Computed values

* SrAgIn4 (Cmcm): anisotropic Eliashberg theory in r²SCAN r2SCAN superconducting critical temperature from the anisotropic Eliashberg equations 0.7 K